First-principles data

At the optB86b-vdW level, TiSi$_{3}$C$_{4}$ (P$\bar{4}$m2, No. 115) (+2.4% uniaxial strain parallel to [001]) shows a theoretical band gap of 1.0 eV.
At the PBE+D3(BJ) level, a nanosheet of Hg$_{2}$Ga$_{2}$SSe$_{3}$ (at the lattice parameters of In$_{2}$Ga$_{2}$SSe$_{3}$) shows a theoretical band gap of 0.0 eV.
Experimentally, unstrained BN (phase not stated) has a band gap of 6.4 eV (300 K, indirect). At the GW (G0W0 from PBE) level, wurtzite BN (-1.5% isotropic strain within the (0001) plane) shows a theoretical band gap of 6.6 eV.
At the HSE06@PBE level, In2GaAlP2As2 (Pm) (Pm order with 62% unlike pairs) shows a theoretical band gap of 1.1 eV.